rhombohedral Zn2HfSiO6 [R3, No. 146]
functional: MACE-MPA-0 (machine-learned potential)
cell volume per atom: 10.6 Å³ per atom

trigonal TaSnS2Se2 [P3m1, No. 156], under biaxial strain of -0.8% in the (0001) plane
functional: PBE+D3(BJ)
density of states within about 0.2 eV of the Fermi energy: 0.324 states/eV per atom
mean in-plane stress σ_∥ (positive = tensile): -1.276 GPa